compound & symmetry & method & remark & ΔH$_{mix}$ relative to InN (Fm$\bar{3}$m) and InAs (Fm$\bar{3}$m) [meV per atom] \\
\hline
In$_{4}$AsN$_{3}$ & No. 221 & vdW-DF-C09 & doubtful: it includes the strain energy of another functional's geometry & 385.1 \\
In$_{2}$AsN & No. 123 & vdW-DF-C09 & doubtful: it includes the strain energy of another functional's geometry & 424.6 \\